DFT results

crystal & symmetry & system & method & volume [Å³/atom] \\
\hline
Co₄Ni₄Si₃Ge & Pm, no. 6 & +1% uniaxial strain parallel to [010] & GFN1-xTB (tight binding) & 11.3 \\